Calculated properties

non-crystalline Te-As-Se (25 at.% As and 18 at.% Se, balance Te) by r2SCAN+rVV10 (remark: a learned potential made the glass) → isochoric specific heat capacity from harmonic phonons at 100 K 0.187 J g⁻¹ K⁻¹, isochoric specific heat capacity from harmonic phonons at 150 K 0.211 J g⁻¹ K⁻¹, isochoric specific heat capacity from harmonic phonons at 200 K 0.221 J g⁻¹ K⁻¹, isochoric specific heat capacity from harmonic phonons at 250 K 0.226 J g⁻¹ K⁻¹, isochoric specific heat capacity from harmonic phonons at room temperature 0.229 J g⁻¹ K⁻¹, isochoric specific heat capacity from harmonic phonons at 400 K 0.232 J g⁻¹ K⁻¹